Calculated properties

formula	space group	case	functional	remark	result	lab value
uncovered (110) surface of SnO₂ with the rutile structure	-	ordered monolayer of the phosphonic acid C12H11O3P (R-PO(OH)2 → RPO3H* + H*, R = biphenyl-4-yl, H* on a surface anion), 4.66 molecules per nm², 2 per cell	rev-vdW-DF2	sensitive to the slab's thickness; not every molecule is bonded to the surface; protons moved, so the layer isn't quite the equation's product	mean count of surface attachment bonds 1 per molecule; avg. bond length, adsorbate O to substrate Sn 2.15 Å	-
rhenium	P6₃/mmc	substitutional Mg	RPBE on r2SCAN geometries	not checked against measurements	solution energy of Mg relative to bulk Mg 1.49 eV	-
wurtzite ZnO	P63mc	P on O's site, charge -1	r2SCAN + T-matrix	not checked against measurements; the defect's scattering is probably a little low; a charged defect's resonance can depend on the cell's size; the change in the bonds probably reaches beyond the atoms calculated	lowest frequency of resonant phonon scattering, identified from phase shifts, sharp or broad 2.5 THz	-
pristine Si₀.₅Ge₀.₅(100) with buckled dimers in a p(2×2) arrangement	-	surface Si atom (bonded to Si and 2 Ge, and to Cl of the adsorbate; 0.4 Å below the adsorbate-free surface's top heavy atom; one of 2 alike) beside reacted Cl2 (split into 2 × Cl (on Si)), coverage 0.82 per nm²	r2SCAN ΔSCF on r2SCAN+rVV10 geometries	one random arrangement of the alloy; other products may be lower	binding energy Eb of the silicon 2p3/2 level with respect to the vacuum level of the surface without adsorbates (calibrated to one measured line) 104.75 eV; ΔBE(Si 2p3/2) vs. the substrate peak 0.54 eV; initial-state component of the Si 2p3/2 binding energy shift with respect to the substrate line 0.38 eV; core-hole screening contribution to the Si 2p3/2 BE shift relative to the substrate signal 0.16 eV	-
In-Ga-O in the amorphous phase (In:Ga at. ratio 1:5)	-	Ga atom (with a share of the trapped electrons; neighbours O at 1.94, 2.00, 2.01 and 2.20 Å; nearest metal Ga at 2.54 Å; 3.38 Å from the defect) at interstitial H (charge -1; as a hydroxyl; nearest metals Ga at 2.4 Å, Ga at 2.5 Å, Ga at 2.5 Å, Ga at 2.7 Å and Ga at 2.8 Å)	LAK ΔSCF on r2SCAN geometries	not checked against measurements; a learned potential made the glass; metals trap two of the electrons, and in HSE06 such forms are almost never as stable as charge +1; without the cell's charged background, about 0.2 eV higher per unit of positive charge	Ga 2p core-level shift (CLS) from the mean Ga binding energy in the pristine film -0.21 eV	-
surface-fluorinated monoclinic ZrO₂(1̄11) (F coverage: 18.0 atoms/nm²)	-	reaction Zr* + 4 F* + N2H4(g) → Zr vacancy + ZrF4(N2H4)(g) at a top Zr atom (originally bonded to 6 F; already out on the surface, 6.4 Å from its lattice site), in a rebuilt form of the surface, 1.33 nm² cell	rev-vdW-DF2//r2SCAN+rVV10	not checked against measurements; the surface has many rebuilt forms, and lower ones may exist; the surface is metastable, as it has a lower form	overall reaction energy per atom removed 1.04 eV	-
V_O in a-In-Ga-O (In:Ga = 3:1)	-	mean over sites	DD-PBE0	a learned potential made the glass; not checked against measurements; leaves out sites that trap nothing, so probably too deep for the whole film; some of its traps are shallow in r2SCAN, and may ionise in a larger cell	Ec − ε(0/2+) -0.14 eV	-
W interstitial in a-Al₃O₃N	-	charge +4, Fermi level at mid-gap, mean over cells' lowest sites	DD-PBE0 on r2SCAN geometries	not checked against measurements; a learned potential made the glass	E_sol vs. isolated W atom -4.09 eV	-
rutile GeO2	P42/mnm	Pd on Ge's site, net spin 0 μB at charge 0 and 1 μB at charge -1	HISS	this method missed its lab check	ε(−/0) − Ev 3.27 eV; Ec − ε(−/0) 1.77 eV	-
wurtzite GaN	P63mc	Al on Ga's site next to Mg on Ga's site, charge 0, spin 1/2, about C1 symmetry, nucleus: Ga with 4 N at 1.90 to 1.96 Å, 1.9 Å from the atom with the most spin	DD-PBE0 on HSE06 geometries	may not be the lowest state of this charge; not fully relaxed; the cell is far too small for this state	⁶⁹Ga nuclear quadrupole coupling eQV_zz/h -12.5 MHz; integrated spin magnetization in the atom's Voronoi volume -0.002 electrons	-
RuAl	Pm-3m	I migration by the interstitial mechanism, at rest I takes a site of Al and pushes that atom out	r2SCAN+rVV10 on rescaled r2SCAN geometries	not checked against measurements; the lowest interstitial has a host atom off its site, which may take a high barrier to reach; the small cell strains the interstitial, raising its energy; the small cell strains the saddle, raising its energy; reaching this path from the most stable site may cost more	migration barrier for 3D diffusion without ZPE correction 1.71 eV; energy barrier to diffusion in 3D with zero-point vibrational energy from r2SCAN 1.70 eV	-
amorphous InGaZnO4 with 6.9 OH per nm²	-	those unreacted O-H bonds that were held in place (4 per cell) around the step O-H* + O-MoO2Cl* → (O)2MoO2* + HCl (earlier: MoO2Cl2 binds at O-H and loses Cl as HCl), 1.2 nm² cell	finite-field PBEsol	not checked against measurements; one small patch, and a learned potential made the glass; each bond is taken as a local mode	total IR intensity of their stretching modes before the reaction step (electric field normal to the surface) 59 km/mol	-
zinc-blende ZnS	F-43m	Cr on Zn's site, in its lowest form at each charge	DD-r2SCAN	not checked against measurements	ε(−/0) − Ev 2.93 eV; linear pressure coefficient of ε(0/-1) − E_VBM -3 meV/GPa; rate of change with pressure of EC − ET for the (0/-1) level 65 meV/GPa	ZnS (phase not stated): defect level above the valence band = 2.78 eV (for Cr, single acceptor (0/-), optical value)
gas-phase dissociation NbF4(NHMe) → NbF4 + NHMe	-	-	CCSD(T)//ωB97X-D3(BJ)	not checked against measurements	bond dissociation energy D_0 3.43 eV	-
Si(100)-(2×1) with one OH and one H coadsorbed on each dimer in a non-alternating arrangement along the row	-	N atom (in C6H18N3Sn; bonded to 2 C and Sn; one of 3 alike) of the adsorbed product of the step O-H* + Sn(NMe2)4 → O-Sn(NMe2)3* + HNMe2, coverage 0.85 per nm²	r2SCAN ΔSCF on r2SCAN+rVV10 geometries	its lab check passed, but had no case like this; the surface is metastable, as it has a lower form; the product may have lower forms	binding energy Eb of the nitrogen 1s level with respect to the vacuum level of the surface without adsorbates (calibrated to one measured line) 403.24 eV	-
Ti₂CN	I4₁/amd	Fe–vacancy pair moving on the Ti sublattice, an ordered alloy	PBEsol on r2SCAN geometries	the same calculation in r2SCAN missed its lab check	diffusion activation energy at constant vacancy concentration 3.51 eV	-
In-site-doped InGaZnO₄ (R3m, Ti/(Ti + In) = 4 at.%, N_Ti = 4.9×10²⁰ cm⁻³)	-	crystal with Ga and Zn in separate layers, periodic array of neutral dopants, at the undoped r2SCAN lattice, no spin-orbit coupling	DFT-r2SCAN	not checked against measurements	Fermi level relative to the conduction band minimum 0.735 eV	-
amorphous oxide with a metal composition of In:Ga:Zn = 3:1:2	-	Zn atom (bonded to 5 O; 3.16 Å from the defect) at an O vacancy holding one H (charge -1; as H on metal; the missing O was bonded to 3 In; nearest metals In at 1.9 Å, In at 2.2 Å, In at 2.2 Å, Zn at 3.5 Å and Zn at 3.5 Å)	DFT-r2SCAN	such values missed their lab check; a learned potential made the glass; it may ionize in a larger cell; metals trap two of the electrons, and in HSE06 such forms are almost never as stable as charge +1; includes a lasting rearrangement of the glass; the sign means little, as η is near 1	⁶⁷Zn quadrupole coupling C_Q (eQV_zz/h) -6.8 MHz; quadrupole asymmetry parameter η 0.98	-
A-lanthanum oxide	-	pair made of a N atom occupying an O lattice site and a N atom occupying an O lattice site, charge -1, spin 1/2, on the O site with 6 La at a mean 2.73 Å and the O site with 4 La at a mean 2.39 Å, about Cs symmetry, nucleus: N with 6 La at 2.73 to 2.79 Å, 1 O at 3.07 Å and 1 N at 3.12 Å, part of the defect and with the most spin	DD-PBE0 on HSE06 geometries	this charge is never the stable one	isotropic hyperfine parameter A_iso of ¹⁴N 13.2 MHz; nitrogen-14 anisotropic hyperfine parameter (A∥ − a)/2 34.7 MHz; quadrupolar coupling constant CQ for nitrogen-14 6.01 MHz; integrated spin magnetization in the atom's Voronoi volume 0.857 electrons	-
gaseous Co(acac)(C4H6)	-	name: (acetylacetonato)(butadiene)cobalt	G0W0@ωB97X-D3(BJ)//ωB97X-D3(BJ)	not checked against measurements; spin-contaminated	ionisation energy of occupied level 43, counted from the highest, degenerate levels grouped 31.1 eV	-
the reaction Al(EtCp)(CH3)2* → Al(CH3)2* + (EtCp)* on Al-terminated NiAl(100)	-	-	harmonic transition-state theory on rev-vdW-DF2	this method missed its lab check on barriers; an adsorbate's ring lies on the surface, and has nearly left its metal; no saddle, as the path falls straight to the products	log10(k1/s⁻¹), forward step, T = 200 °C 12.2; log10(k1/s⁻¹), forward step, T = 300 °C 12.5; log10(k1/s⁻¹), forward step, T = 400 °C 12.8	-
bare Ru(0001) slab	-	C atom (bonded to 3 H and C; one of 8 alike) of intact adsorbed Ti(OiPr)4, coverage 0.63 per nm²	r2SCAN+rVV10	-	min. C-H bond distance 1.09 Å; largest bonded C–H distance 1.10 Å; C–C bond length 1.51 Å; z coordinate relative to the highest non-hydrogen atom of the slab without adsorbate 3.7 Å	-
monoclinic ZrO2	P21/c	F on O's site next to Sr on Zr's site, charge 0, spin 1/2, on the O site with 3 Zr at a mean 2.09 Å, about C1 symmetry, nucleus: Zr with 7 O at 1.99 to 2.37 Å, 2.12 Å from the atom with the most spin	DD-PBE0 on HSE06 geometries	this charge is never the stable one; the isotropic part lacks core polarization	axial hyperfine parameter b of ⁹¹Zr (defined by A∥ = a + 2b) -1.13 MHz	-
cleavage of hydrogen from surface-bound CF₂CCHC(CF₂)OH, with CF₂CCHC(CF₂)O and H both staying adsorbed, on θ-CuAl₂(001) terminated by aluminum	-	-	harmonic transition-state theory on optB88-vdW//rev-vdW-DF2	the same calculation in rev-vdW-DF2 missed its lab check on barriers; the surface itself rearranges	log10(k1/s⁻¹), forward step, T = 200 °C 6.8; log10(k1/s⁻¹), forward step, T = 300 °C 7.9; log10(k1/s⁻¹), forward step, T = 400 °C 8.7; log10 of the reverse reaction rate per site in s⁻¹ at unit coverages and 300 °C -1.4	-
ZnSnO₃ (amorphous)	-	reaction Sn-O + H2 → Sn-H + H-O of one molecule with one Sn-O bond, at one 2.09 Å bond picked as typical, with the attacked Sn bonded to 6 O, and the leaving O to 2 Sn and 1 Zn at angles of 98° and 108° to the bond	r2SCAN on r2SCAN+rVV10 geometries	the same calculation in r2SCAN+rVV10 missed its lab check on reaction energies; a learned potential made the glass; other bonds change too; the search is unsure in glasses with a metal; reducing the cations instead may be far more favourable	reaction energy relative to the gas-phase molecule and the pristine glass (negative = exothermic) 1.83 eV	-
adsorbate-free Cu(110) surface	-	ordered monolayer of the thiol C12H26S (R-SH → RS* + ½ H2, R = dodecyl), 3.72 molecules per nm², 1 per cell	rev-vdW-DF2	this kind of calculation missed its lab check; without the metal adatoms that real thiolates bind; such changes were mostly too negative; a thicker slab binds a little more weakly	overlayer-induced change in work function ΔW -0.78 eV	-
amorphous oxide with a metal composition of In:Ga:Zn = 1:1:2	-	O atom (bonded to 3 Zn; 3.35 Å from the defect) at interstitial H (charge -1; as H on metal; nearest metals Zn at 1.7 Å, Zn at 1.8 Å, Zn at 2.8 Å, Zn at 3.0 Å and In at 3.0 Å)	LAK on r2SCAN geometries	such values missed their lab check; a learned potential made the glass; usually not the lowest form at this charge	¹⁷O quadrupolar coupling constant C_Q 3.80 MHz	-
α-quartz silica	P3₂21	pair made of an As atom occupying a Si lattice site and an Al atom occupying a Si lattice site, net spin 1 μB at charge +1 and 0 μB at charge 0	DFT-HSE06	from an extrapolated curve; such barriers missed their lab check, and real ones can be far lower	classical barrier to hole trapping by the defect in charge state 0, from configuration-coordinate curves 0.05 eV; Marcus barrier for hole capture in charge state 0 0.09 eV	-
4H-SiC	P63mc	N on C's site next to S on C's site, 4H polytype, charge 0, spin 1/2, on the hexagonal site of C and the quasi-cubic site of C, about Cs symmetry, nucleus: Si with 4 C at 1.88 to 1.90 Å, 2.75 Å from the atom with the most spin, mean of 2 alike	r2SCAN on HSE06 geometries	probably depends on the cell's size	integrated spin magnetization in the atom's Voronoi volume 0.060 electrons	-
H-saturated diamond(111) with every topmost C atom capped by one H	-	etch step (*C)3CH + NF2(g) → (*C)3C• + NHF2(g) (NF2• taking H), 0.88 nm² cell	r2SCAN+rVV10	-	ΔE_ZPE of the transition state vs. separated reactants -0.12 eV; zero-point contribution to ΔE_rxn from separated reactants to separated products 0.02 eV	-
ordered Ga₀.₁₂₅Al₀.₈₇₅N	Cm	Re atom occupying a Ga lattice site, an ordered alloy	DFT-HSE06	a charge may not be stable	most positive stable charge state 4 e; lowest stable charge state -2 e	-
an O vacancy with added NH near the interface of Al2O3 on GaN(0001)	-	0.8 Å into the amorphous Al2O3 from interface 1, the Ga face, (0001), of GaN against Al2O3	HISS	one site in one model; a lower structure may be missing; not checked against measurements	passivation energy with atoms taken from or released to N₂ and H₂ molecules, EF at mid-gap of GaN (negative exothermic) -2.13 eV; passivation reaction energy (negative if exothermic) from NH3, releasing H2 (Fermi level at mid-gap of GaN) -0.91 eV	-